Compound & Case & Functional & Remark & Result \\
\hline
a single Mo adatom at an A step (with a square microfacet) of Re(0001) & - & RPBE & the same calculation in r2SCAN+rVV10 missed its lab check on metal adatoms & adsorption energy at the step's foot, from the free atom (negative if bound) -5.701 eV \\
amorphous oxide with a metal composition of In:Ga:Zn = 1:2:1 & Ga atom (bonded to 4 O; 3.07 Å from the defect) at interstitial H (charge -1; as H on metal; nearest metals Zn at 1.6 Å, Ga at 1.9 Å, Ga at 3.0 Å, Ga at 3.1 Å and Ga at 3.2 Å) & HSE06 on r²SCAN geometries & such values missed their lab check; a learned potential made the glass; usually not the lowest form at this charge & quadrupole coupling C_Q of ⁷¹Ga 23.5 MHz \\